DFT results

Ca₆Cu₂Si₇ [#12] | r²SCAN | formation energy: -0.46 eV atom⁻¹
CuNb(PO₄)₂ [#11] | r²SCAN | hole effective mass along the b axis: 1.7 mₑ | effective hole mass parallel to a: 6.7 mₑ